Calculated properties

r2SCAN run on Li2SrO (P4/nmm, tetragonal) finished: computed VBM–CBM gap = 0.00 eV
r2SCAN run on Os2Ga5Al (Cmm2) finished: computed VBM–CBM gap = 0.79 eV
HSE06 run on Cu6Cd3Sb4S12 (R3, rhombohedral) finished: computed VBM–CBM gap = 1.57 eV
an optimally tuned hybrid with spin-orbit coupling run on barium orthotellurate (Cc, monoclinic) finished: computed VBM–CBM gap = 5.94 eV
HSE06 run on GaSbSeS2 (Cmc2_1, orthorhombic) finished: computed VBM–CBM gap = 2.19 eV
HSE06 run on ordered Hf0.5Zr0.5O2 (Pmma, orthorhombic) finished: computed VBM–CBM gap = 5.69 eV
evGW0 run on Zn3Si2As6H4 (I-42d, tetragonal) finished: computed VBM–CBM gap = 2.64 eV
HSE06 run on K2HgGeTe4 (I-42m) finished: computed VBM–CBM gap = 1.02 eV
HSE06 run on CdBe3Se4 (I-42m, tetragonal) finished: computed VBM–CBM gap = 3.54 eV
DD-RSH-CAM with spin-orbit coupling run on calcite-type GaBO3 (R-3c) finished: computed VBM–CBM gap = 7.99 eV
r2SCANh run on TlNbO3 (Fd-3m) finished: computed VBM–CBM gap = 1.08 eV
r2SCANh run on Rb4NaLu3Ta2O12 (P21212) finished: computed VBM–CBM gap = 5.00 eV
HSE06 run on lithium hydride (Fm-3m, cubic) finished: computed VBM–CBM gap = 3.97 eV
r2SCAN+U run on Cs6MnHfO6 (P2_1, monoclinic) finished: computed VBM–CBM gap = 1.74 eV
HSE06 run on La4InAl3N8 (P3121) finished: computed VBM–CBM gap = 3.50 eV
PBEsol run on Ge3Te2Cl6 (P-3, trigonal) finished: computed VBM–CBM gap = 0.00 eV